DFT results

At the PBE0-D3(BJ)//ωB97X-D3(BJ) level, an intermediate of the gas-phase ligand exchange Ti(CH3)2Cp2 + AlH3 → TiH(CH3)2Cp + AlH2Cp (S = 0, new bonds formed and old bonds not yet broken) (remark: not checked against measurements) shows a ΔH(298 K) relative to separated reactants of -17.5 kJ mol⁻¹.